* TiVO4(010) [Cmmm], thickness t = 6.5 Å: GGA-PBEsol magnetization M 0.17 μ_B/atom
* 3C-silicon carbide(110), slab thickness 4.6 Å, H-passivated: HSE06@PBE calculated band gap 3.73 eV; vs observed: bulk SiC (3C, F-43m): band gap 2.36 eV (300 K)